Relaxed structures from a DFT study of Sb on Mg's site in MgZnO2 (Pmc21)

They can include metastable forms and reference structures, such as a clean host or a free molecule. Learned potentials proposed many of the starting structures, and made any amorphous part.

A periodic cell (Mg39O80SbZn40, charge +3), relaxed in r2SCAN with forces of up to 0.14 eV/Å left:
160
Lattice="13.0582 0 0 6.5291 5.614 -10.3053 6.5291 11.228 5.1527" pbc="T T T"
Mg 9.815 4.634 -7.715
Mg 13.059 4.649 -7.732
Mg 16.303 4.632 -7.716
Zn 11.455 7.503 -7.719
Zn 14.66 7.501 -7.718
Mg 9.819 10.304 -7.726
Mg 13.059 10.287 -7.732
Mg 16.295 10.304 -7.726
Mg 19.585 10.311 -7.707
Mg 6.53 4.573 -7.596
Zn 8.229 7.524 -7.521
Zn 17.879 7.52 -7.523
O 6.526 6.529 -7.296
O 17.945 9.395 -7.168
O 21.226 9.399 -7.168
O 9.813 6.515 -7.133
O 13.057 6.519 -7.129
O 16.298 6.512 -7.131
O 11.429 9.373 -7.144
O 14.687 9.372 -7.142
O 13.058 12.161 -7.123
O 16.309 12.167 -7.122
O 19.585 12.174 -7.133
O 22.862 12.167 -7.121
Zn 11.443 3.736 -5.178
Zn 14.678 3.732 -5.18
Mg 6.529 6.551 -5.189
Mg 13.059 6.561 -5.157
Mg 9.79 12.156 -5.152
Mg 13.059 12.158 -5.155
Mg 16.328 12.157 -5.152
Mg 19.587 12.198 -5.164
Zn 14.86 14.859 -5.202
Zn 24.324 14.858 -5.202
Zn 17.985 14.973 -5.155
Zn 21.201 14.973 -5.154
Zn 4.869 3.706 -5.149
Zn 8.193 3.705 -5.148
Mg 9.831 6.543 -5.14
Mg 16.285 6.542 -5.138
Zn 8.167 9.373 -5.142
Zn 11.435 9.351 -5.149
Zn 14.677 9.351 -5.148
Zn 17.943 9.371 -5.142
O 8.167 7.456 -4.652
O 17.95 7.456 -4.651
O 6.532 4.675 -4.633
O 9.812 4.668 -4.557
O 13.061 4.68 -4.558
O 16.307 4.667 -4.555
O 11.438 7.469 -4.564
O 14.679 7.469 -4.563
O 9.796 10.293 -4.556
O 16.317 10.293 -4.556
O 19.585 10.312 -4.591
O 11.433 13.069 -4.557
O 14.686 13.07 -4.557
O 17.946 13.097 -4.587
O 21.23 13.096 -4.588
O 19.593 15.945 -4.55
O 13.057 10.301 -4.541
O 13.062 15.938 -4.513
O 16.317 15.941 -4.536
O 22.867 15.942 -4.536
Zn 4.917 1.863 -2.589
Zn 8.138 1.86 -2.591
Zn 11.297 1.929 -2.645
Zn 14.824 1.931 -2.646
Mg 6.53 4.652 -2.634
Mg 9.783 4.669 -2.591
Mg 13.059 4.671 -2.604
Mg 16.334 4.67 -2.589
Zn 8.159 7.472 -2.63
Zn 11.433 7.486 -2.576
Zn 14.678 7.486 -2.575
Zn 17.957 7.473 -2.627
Mg 9.798 10.252 -2.584
Mg 13.059 10.257 -2.572
Mg 16.321 10.253 -2.583
Mg 19.588 10.261 -2.615
Zn 11.421 13.055 -2.564
Zn 14.697 13.056 -2.563
Zn 17.958 13.08 -2.606
Zn 21.22 13.079 -2.606
O 4.9 3.746 -2.015
O 8.159 3.744 -2.018
O 11.434 3.743 -1.98
O 14.684 3.743 -1.978
O 6.529 6.521 -2.031
O 9.788 6.531 -1.994
O 13.056 6.514 -1.954
O 16.326 6.533 -1.994
O 8.155 9.346 -2.028
O 17.963 9.346 -2.027
O 11.427 9.357 -1.984
O 14.692 9.358 -1.983
O 9.782 12.127 -1.992
O 13.059 12.134 -1.971
O 16.336 12.128 -1.992
O 19.589 12.13 -2.016
O 11.401 14.95 -1.995
O 14.718 14.952 -1.995
O 17.968 14.956 -1.997
O 21.208 14.954 -1.999
Mg 19.59 12.173 -0.064
Mg 3.359 0.93 -0.013
Mg 9.702 0.93 -0.015
Mg 6.531 0.975 0.009
Zn 4.932 3.768 -0.025
Zn 8.138 3.767 -0.028
Zn 11.403 3.933 -0.04
Zn 14.717 3.931 -0.037
Mg 6.531 6.581 -0.049
Mg 9.771 6.605 -0.019
Mg 13.06 6.612 0.014
Mg 16.348 6.604 -0.019
Zn 8.161 9.365 -0.042
Zn 11.431 9.359 0.002
Zn 14.696 9.358 0.003
Zn 17.962 9.364 -0.041
Mg 9.791 12.162 -0.032
Mg 13.06 12.161 -0.001
Mg 16.332 12.163 -0.032
Sb 13.059 0.928 0.122
O 1.605 1.846 0.586
O 11.455 1.848 0.584
O 4.902 1.894 0.594
O 8.16 1.894 0.594
O 3.29 4.711 0.599
O 6.535 4.721 0.597
O 9.774 4.713 0.599
O 13.06 4.693 0.614
O 8.143 7.497 0.575
O 11.41 7.471 0.589
O 14.71 7.471 0.591
O 17.976 7.495 0.574
O 9.783 10.306 0.587
O 13.062 10.298 0.611
O 16.341 10.307 0.589
O 19.59 10.331 0.597
O 11.417 13.061 0.586
O 14.705 13.059 0.585
O 17.976 13.068 0.59
O 21.205 13.066 0.59
Mg 6.53 10.196 2.527
Mg 9.802 10.263 2.544
Mg 16.317 10.264 2.546
Zn 4.903 7.469 2.551
Zn 8.152 7.471 2.553
Zn 11.414 7.497 2.578
Zn 14.698 7.497 2.58
Mg 13.059 10.264 2.578
O 8.16 9.382 3.174
O 11.418 9.38 3.173
O 14.7 9.38 3.174
O 17.959 9.381 3.173
O 9.783 12.133 3.194
O 13.056 12.14 3.191
O 16.333 12.135 3.192
O 19.587 12.123 3.349

A periodic cell (Mg15O32SbZn16, charge +1), relaxed in r2SCAN with forces of up to 0.21 eV/Å left:
64
Lattice="-6.5291 5.614 5.1527 -6.5291 5.614 -5.1527 -6.5291 -5.614 5.1527" pbc="T T T"
Mg -6.514 4.643 -2.439
O -8.176 3.743 -1.994
O -4.854 3.743 -1.99
O -9.801 6.519 -1.961
Mg -9.732 0.96 0.009
Mg -6.521 0.973 0.008
Mg -3.312 0.964 0.01
Zn -8.181 3.735 -0.015
Zn -4.853 3.736 -0.012
Zn -11.399 3.814 -0.001
Mg -13.045 6.576 0.012
Mg -9.794 6.564 0
Zn -11.365 9.321 -0.001
O -6.518 4.679 0.496
O -8.139 1.875 0.61
O -4.905 1.875 0.612
O -13.046 4.699 0.608
O -9.773 4.709 0.627
O -11.412 7.465 0.6
O -11.357 1.902 0.666
O -13.037 10.249 0.703
Mg -6.513 4.569 2.446
Mg -9.773 -0.952 2.573
Mg -6.515 -0.952 2.587
Mg -3.258 -0.952 2.572
Zn -8.138 1.865 2.593
Zn -4.894 1.862 2.595
Mg -16.324 4.672 2.59
Mg -13.045 4.675 2.581
Mg -9.764 4.669 2.594
Zn -14.674 7.475 2.584
Zn -11.415 7.477 2.585
Zn -14.704 1.893 2.712
Zn -11.397 1.888 2.702
O -8.145 -1.87 3.173
O -4.885 -1.87 3.174
O -13.048 0.932 3.194
O -9.766 0.911 3.181
O -6.518 0.911 3.201
O -14.682 3.792 3.171
O -11.408 3.786 3.163
O -8.128 3.761 3.176
O -4.898 3.759 3.175
O -16.322 6.542 3.2
O -13.044 6.538 3.192
O -9.764 6.541 3.2
Sb -6.54 -4.656 5.072
Mg -9.768 0.959 5.144
Zn -11.42 3.791 5.148
Zn -8.17 -1.794 5.152
Mg -13.045 0.974 5.194
Zn -8.188 3.712 5.155
Zn -14.669 3.79 5.153
O -14.702 1.892 5.68
O -11.388 1.896 5.675
O -8.241 -3.687 5.841
O -9.794 -0.892 5.776
O -8.148 1.855 5.75
O -16.317 4.716 5.758
O -13.043 4.721 5.774
O -9.771 4.718 5.756
Zn -14.742 1.906 7.645
Zn -11.343 1.907 7.641
O -13.035 0.894 8.024

A periodic cell (Mg15O32SbZn16, charge +3), relaxed in HSE06 with forces of up to 0.31 eV/Å left:
64
Lattice="-6.5291 5.614 5.1527 -6.5291 5.614 -5.1527 -6.5291 -5.614 5.1527" pbc="T T T"
Mg -9.791 4.666 -2.563
Mg -6.529 4.609 -2.453
O -8.178 3.74 -1.982
O -4.878 3.74 -1.982
O -9.801 6.533 -1.959
Mg -9.707 0.928 -0.006
Mg -3.348 0.928 -0.006
Mg -6.528 0.977 0.022
Zn -8.163 3.737 0.001
Zn -4.893 3.737 0.001
Zn -11.416 3.896 -0.031
Mg -9.793 6.545 0.019
Mg -13.057 6.577 0.026
Zn -11.273 9.251 -0.031
Sb -13.06 0.926 0.06
O -11.482 1.819 0.575
O -8.161 1.88 0.621
O -4.895 1.88 0.621
O -13.057 4.679 0.626
O -9.789 4.678 0.619
O -6.528 4.719 0.572
O -11.418 7.457 0.622
O -13.057 10.361 0.626
Mg -6.529 4.569 2.516
Mg -9.794 -0.949 2.59
Mg -6.528 -0.937 2.572
Zn -8.14 1.859 2.596
Zn -4.916 1.86 2.596
Mg -16.329 4.659 2.584
Mg -13.057 4.673 2.607
Mg -9.786 4.66 2.585
Zn -14.674 7.47 2.608
Zn -11.44 7.47 2.608
Zn -14.732 1.895 2.768
Zn -11.383 1.895 2.77
O -13.057 0.924 3.088
O -8.149 -1.873 3.179
O -4.907 -1.872 3.18
O -9.784 0.919 3.194
O -6.528 0.915 3.212
O -14.695 3.763 3.176
O -11.419 3.763 3.176
O -8.151 3.76 3.191
O -4.905 3.76 3.191
O -16.341 6.529 3.198
O -13.057 6.535 3.205
O -9.774 6.53 3.197
Zn -8.169 -1.717 5.121
Mg -13.057 0.957 5.115
Zn -8.312 3.637 5.122
Mg -9.793 0.932 5.172
Zn -14.665 3.776 5.167
Zn -11.45 3.776 5.167
O -8.103 -3.794 5.726
O -14.676 1.862 5.722
O -11.439 1.862 5.723
O -9.797 -0.936 5.771
O -8.168 1.844 5.775
O -16.323 4.702 5.771
O -13.057 4.712 5.765
O -9.792 4.702 5.771
Zn -14.822 1.94 7.656
Zn -11.292 1.941 7.656
O -13.057 0.891 8.464

A periodic cell (Mg15O32SbZn16, charge +2, net moment 1 μB), relaxed in HSE06 with forces of up to 0.12 eV/Å left:
64
Lattice="-6.5291 5.614 5.1527 -6.5291 5.614 -5.1527 -6.5291 -5.614 5.1527" pbc="T T T"
Mg -9.789 4.665 -2.572
Mg -6.525 4.615 -2.468
O -8.176 3.741 -1.982
O -4.875 3.741 -1.982
O -9.799 6.532 -1.964
Mg -9.706 0.935 -0.011
Mg -3.344 0.935 -0.011
Mg -6.525 0.97 0.009
Zn -8.165 3.74 0
Zn -4.886 3.74 0
Zn -11.407 3.862 -0.026
Mg -13.054 6.575 0.017
Mg -9.788 6.558 0.009
Zn -11.323 9.283 -0.024
Sb -13.054 0.938 0.051
O -11.385 1.883 0.6
O -8.146 1.877 0.61
O -4.904 1.877 0.61
O -13.054 4.688 0.615
O -9.781 4.696 0.614
O -6.525 4.713 0.565
O -11.414 7.461 0.605
O -13.054 10.265 0.635
Mg -6.525 4.589 2.513
Mg -9.791 -0.949 2.58
Mg -6.525 -0.939 2.572
Zn -8.141 1.861 2.589
Zn -4.909 1.861 2.589
Mg -16.325 4.663 2.581
Mg -13.054 4.672 2.593
Mg -9.784 4.663 2.581
Zn -14.678 7.475 2.59
Zn -11.431 7.475 2.59
Zn -14.727 1.895 2.707
Zn -11.381 1.895 2.707
O -13.054 0.924 3.111
O -8.151 -1.866 3.167
O -4.899 -1.866 3.168
O -9.78 0.918 3.188
O -6.525 0.917 3.203
O -14.691 3.766 3.172
O -11.418 3.766 3.172
O -8.15 3.757 3.175
O -4.901 3.757 3.175
O -16.332 6.534 3.187
O -13.054 6.538 3.191
O -9.777 6.535 3.187
Zn -8.173 -1.753 5.127
Mg -13.054 0.961 5.121
Zn -8.256 3.669 5.129
Mg -9.791 0.944 5.162
Zn -14.668 3.77 5.16
Zn -11.44 3.77 5.16
O -14.677 1.867 5.719
O -11.431 1.867 5.719
O -8.193 -3.732 5.752
O -9.799 -0.919 5.767
O -8.165 1.847 5.758
O -16.32 4.701 5.761
O -13.054 4.711 5.76
O -9.789 4.701 5.761
Zn -14.775 1.92 7.667
Zn -11.333 1.92 7.667
O -13.055 0.909 8.365

A periodic cell (Mg15O32SbZn16, charge +1), relaxed in HSE06 with forces of up to 0.22 eV/Å left:
64
Lattice="-6.5291 5.614 5.1527 -6.5291 5.614 -5.1527 -6.5291 -5.614 5.1527" pbc="T T T"
Mg -6.526 4.668 -2.342
O -8.2 3.73 -2.018
O -4.852 3.73 -2.018
O -9.82 6.519 -1.995
Mg -9.784 0.962 0.014
Mg -6.526 0.974 0.01
Mg -3.268 0.962 0.014
Zn -8.212 3.708 -0.046
Zn -4.84 3.708 -0.046
Zn -11.421 3.786 0.002
Mg -9.838 6.55 -0.031
Zn -11.391 9.323 0.007
O -6.526 4.58 0.409
O -8.175 1.856 0.599
O -4.877 1.856 0.599
O -13.055 4.688 0.593
O -9.8 4.686 0.611
O -11.446 7.472 0.589
O -11.492 1.833 0.712
O -13.055 10.367 0.772
Mg -6.526 4.582 2.377
Mg -9.774 -0.96 2.556
Mg -6.526 -0.968 2.578
Mg -3.278 -0.96 2.556
Zn -8.144 1.874 2.58
Zn -4.907 1.873 2.58
Mg -13.055 4.681 2.569
Mg -9.758 4.68 2.588
Zn -14.69 7.465 2.579
Zn -11.42 7.465 2.579
Zn -14.683 1.877 2.798
Zn -11.427 1.877 2.798
O -14.701 3.799 3.136
O -11.409 3.799 3.135
O -8.154 -1.891 3.181
O -4.898 -1.891 3.181
O -9.76 0.905 3.158
O -6.526 0.906 3.175
O -8.119 3.768 3.18
O -4.933 3.768 3.18
O -13.055 6.542 3.189
O -16.355 6.555 3.197
O -9.755 6.554 3.197
O -13.055 0.94 3.307
Sb -6.526 -4.696 5.011
Mg -9.743 0.936 5.121
Mg -6.526 0.949 5.14
Zn -14.69 3.812 5.119
Zn -11.421 3.811 5.118
Zn -8.16 -1.828 5.154
Zn -8.191 3.709 5.159
Mg -13.055 0.967 5.365
O -14.789 1.93 5.596
O -11.321 1.93 5.596
O -8.135 1.858 5.742
O -16.347 4.719 5.741
O -9.764 4.718 5.741
O -9.781 -0.928 5.764
O -13.056 4.713 5.761
O -8.09 -3.781 5.865
O -13.055 0.913 7.513
Zn -14.742 1.903 7.577
Zn -11.369 1.903 7.576
Mg -9.823 -0.934 7.741

A periodic cell (Mg15O32SbZn16, charge +3), relaxed in DD-RSH-CAM with forces of up to 0.14 eV/Å left:
64
Lattice="-6.5291 5.614 5.1527 -6.5291 5.614 -5.1527 -6.5291 -5.614 5.1527" pbc="T T T"
Mg -9.786 4.675 -2.563
Mg -6.529 4.62 -2.448
O -8.173 3.748 -1.984
O -4.884 3.748 -1.984
O -9.799 6.534 -1.951
Mg -9.702 0.915 -0.012
Mg -3.354 0.915 -0.012
Mg -6.528 0.967 0.021
Zn -8.166 3.735 0.005
Zn -4.891 3.735 0.005
Zn -11.416 3.896 -0.033
Mg -9.794 6.54 0.021
Mg -13.057 6.573 0.021
Zn -11.277 9.253 -0.033
Sb -13.059 0.922 0.055
O -11.494 1.804 0.565
O -8.162 1.87 0.612
O -4.894 1.87 0.612
O -13.057 4.683 0.625
O -9.79 4.68 0.623
O -6.528 4.712 0.587
O -11.418 7.454 0.614
O -13.057 10.378 0.629
Mg -6.528 4.569 2.526
Mg -9.8 -0.94 2.59
Mg -6.528 -0.929 2.572
Zn -8.143 1.856 2.592
Zn -4.913 1.856 2.592
Mg -16.327 4.666 2.583
Mg -13.057 4.68 2.604
Mg -9.788 4.666 2.583
Zn -14.673 7.472 2.605
Zn -11.442 7.472 2.605
Zn -14.73 1.897 2.772
Zn -11.385 1.897 2.773
O -13.057 0.927 3.083
O -8.153 -1.864 3.173
O -4.903 -1.864 3.174
O -9.787 0.92 3.201
O -6.528 0.916 3.214
O -14.695 3.768 3.175
O -11.42 3.768 3.175
O -8.155 3.762 3.186
O -4.901 3.762 3.186
O -16.339 6.531 3.198
O -13.057 6.535 3.208
O -9.776 6.531 3.198
Zn -8.169 -1.717 5.119
Mg -13.057 0.945 5.135
Zn -8.309 3.64 5.12
Mg -9.791 0.926 5.173
Zn -14.663 3.777 5.169
Zn -11.451 3.777 5.169
O -8.092 -3.808 5.717
O -14.678 1.858 5.719
O -11.436 1.857 5.719
O -9.795 -0.934 5.775
O -8.167 1.841 5.767
O -16.324 4.701 5.774
O -13.057 4.713 5.772
O -9.79 4.701 5.774
Zn -14.82 1.942 7.659
Zn -11.294 1.942 7.658
O -13.057 0.888 8.484

A periodic cell (Mg15O32SbZn16, charge +2, net moment 1 μB), relaxed in DD-RSH-CAM with forces of up to 0.15 eV/Å left:
64
Lattice="-6.5291 5.614 5.1527 -6.5291 5.614 -5.1527 -6.5291 -5.614 5.1527" pbc="T T T"
Mg -9.785 4.672 -2.573
Mg -6.525 4.629 -2.472
O -8.169 3.75 -1.987
O -4.882 3.75 -1.987
O -9.797 6.532 -1.959
Mg -9.699 0.922 -0.016
Mg -3.351 0.922 -0.016
Mg -6.525 0.961 0.007
Zn -8.163 3.74 0.001
Zn -4.887 3.74 0
Zn -11.405 3.862 -0.025
Mg -13.054 6.57 0.012
Mg -9.788 6.553 0.009
Zn -11.325 9.285 -0.024
Sb -13.054 0.946 0.056
O -11.387 1.869 0.59
O -8.146 1.869 0.602
O -4.904 1.869 0.602
O -13.054 4.69 0.614
O -9.78 4.698 0.617
O -6.525 4.71 0.58
O -11.415 7.458 0.599
O -13.054 10.294 0.626
Mg -6.525 4.588 2.521
Mg -9.795 -0.942 2.579
Mg -6.525 -0.933 2.572
Zn -8.144 1.858 2.586
Zn -4.907 1.858 2.586
Mg -16.323 4.669 2.58
Mg -13.054 4.677 2.59
Mg -9.785 4.669 2.58
Zn -14.675 7.478 2.587
Zn -11.433 7.478 2.587
Zn -14.724 1.895 2.709
Zn -11.384 1.895 2.709
O -13.054 0.926 3.128
O -8.154 -1.859 3.164
O -4.896 -1.859 3.164
O -9.782 0.918 3.193
O -6.525 0.918 3.203
O -14.69 3.77 3.169
O -11.418 3.77 3.169
O -8.153 3.76 3.171
O -4.898 3.76 3.171
O -16.328 6.535 3.188
O -13.054 6.536 3.193
O -9.78 6.535 3.188
Zn -8.174 -1.753 5.128
Mg -13.054 0.951 5.131
Zn -8.254 3.671 5.128
Mg -9.791 0.939 5.161
Zn -14.667 3.766 5.16
Zn -11.442 3.766 5.16
O -8.192 -3.746 5.742
O -14.677 1.86 5.721
O -11.431 1.86 5.721
O -9.8 -0.917 5.77
O -8.165 1.844 5.751
O -16.318 4.698 5.763
O -13.054 4.709 5.765
O -9.791 4.698 5.763
Zn -14.776 1.921 7.672
Zn -11.332 1.921 7.672
O -13.055 0.904 8.392

A periodic cell (Mg15O32SbZn16, charge +1), relaxed in DD-RSH-CAM:
64
Lattice="-6.5291 5.614 5.1527 -6.5291 5.614 -5.1527 -6.5291 -5.614 5.1527" pbc="T T T"
O -6.526 4.766 -4.368
Mg -6.526 4.67 -2.333
O -8.201 3.736 -2.014
O -4.851 3.736 -2.014
O -9.825 6.519 -1.987
Mg -9.783 0.95 0.01
Mg -6.526 0.966 0.006
Mg -3.269 0.95 0.01
Zn -8.209 3.705 -0.042
Zn -4.843 3.705 -0.042
Zn -11.423 3.789 -0.001
Mg -9.841 6.542 -0.032
Zn -11.384 9.318 0.005
O -6.526 4.568 0.416
O -8.178 1.845 0.592
O -4.874 1.845 0.592
O -13.055 4.687 0.593
O -9.803 4.683 0.61
O -11.447 7.466 0.586
O -11.505 1.819 0.72
Mg -6.526 4.608 2.38
Mg -9.776 -0.952 2.559
Mg -6.526 -0.958 2.574
Mg -3.276 -0.952 2.559
Zn -8.144 1.874 2.577
Zn -4.908 1.874 2.577
Mg -13.055 4.686 2.567
Mg -9.762 4.686 2.58
Zn -14.691 7.469 2.581
Zn -11.419 7.469 2.58
Zn -14.685 1.877 2.82
Zn -11.425 1.877 2.82
O -14.701 3.806 3.136
O -11.41 3.806 3.136
O -8.153 -1.886 3.174
O -4.899 -1.886 3.174
O -9.756 0.905 3.166
O -6.526 0.91 3.179
O -8.12 3.776 3.176
O -4.932 3.776 3.176
O -13.055 6.541 3.19
O -16.358 6.555 3.196
O -9.752 6.555 3.196
O -13.055 0.935 3.313
Sb -6.526 -4.701 5.069
Mg -9.74 0.928 5.12
Mg -6.526 0.944 5.14
Zn -14.692 3.813 5.12
Zn -11.418 3.813 5.12
Zn -8.158 -1.825 5.151
Zn -8.197 3.704 5.158
Mg -13.055 0.958 5.375
O -14.799 1.929 5.576
O -11.311 1.929 5.576
O -8.134 1.852 5.739
O -16.349 4.719 5.746
O -9.762 4.719 5.746
O -9.779 -0.931 5.763
O -13.055 4.713 5.762
O -8.076 -3.795 5.873
O -13.055 0.926 7.459
Zn -14.735 1.902 7.562
Zn -11.375 1.902 7.562
Mg -9.82 -0.928 7.733

A periodic cell (Mg15O32SbZn16, charge +3), relaxed in r2SCAN with forces of up to 0.18 eV/Å left:
64
Lattice="-6.5291 5.614 5.1527 -6.5291 5.614 -5.1527 -6.5291 -5.614 5.1527" pbc="T T T"
Mg -9.794 4.661 -2.563
Mg -6.528 4.599 -2.459
O -8.182 3.737 -1.981
O -4.874 3.737 -1.981
O -9.805 6.527 -1.956
Mg -9.715 0.935 -0.004
Mg -3.34 0.935 -0.004
Mg -6.528 0.982 0.025
Zn -8.163 3.739 0.003
Zn -4.894 3.739 0.002
Zn -11.417 3.895 -0.03
Mg -9.794 6.545 0.021
Mg -13.057 6.577 0.028
Zn -11.279 9.249 -0.03
Sb -13.059 0.928 0.056
O -11.468 1.836 0.584
O -8.162 1.88 0.621
O -4.894 1.88 0.621
O -13.057 4.681 0.63
O -9.788 4.679 0.622
O -6.528 4.722 0.567
O -11.419 7.453 0.627
O -13.057 10.333 0.631
Mg -6.528 4.576 2.512
Mg -9.791 -0.953 2.59
Mg -6.528 -0.939 2.574
Zn -8.14 1.86 2.597
Zn -4.917 1.86 2.596
Mg -16.331 4.657 2.585
Mg -13.057 4.673 2.607
Mg -9.783 4.657 2.585
Zn -14.678 7.466 2.614
Zn -11.436 7.466 2.614
Zn -14.739 1.897 2.763
Zn -11.376 1.897 2.763
O -13.057 0.92 3.071
O -8.146 -1.875 3.178
O -4.91 -1.875 3.178
O -9.78 0.913 3.197
O -6.528 0.913 3.217
O -14.695 3.767 3.176
O -11.419 3.767 3.176
O -8.149 3.76 3.189
O -4.907 3.76 3.189
O -16.346 6.525 3.199
O -13.057 6.533 3.211
O -9.768 6.525 3.199
Zn -8.169 -1.719 5.123
Mg -13.057 0.96 5.108
Zn -8.308 3.636 5.123
Mg -9.791 0.931 5.173
Zn -14.666 3.782 5.171
Zn -11.449 3.782 5.17
O -8.119 -3.776 5.738
O -14.677 1.865 5.712
O -11.437 1.864 5.711
O -9.798 -0.935 5.774
O -8.167 1.84 5.78
O -16.328 4.706 5.773
O -13.057 4.719 5.768
O -9.788 4.706 5.773
Zn -11.299 1.937 7.649
Zn -14.814 1.937 7.65
O -13.056 0.895 8.44
